formula, space group, case, functional, density of states within about 0.2 eV of the Fermi level [states/eV per atom]
Zr2TaNbN4, P-6m2, +1.5% biaxial strain in the (11-20) plane, LDA+SOC, 0.379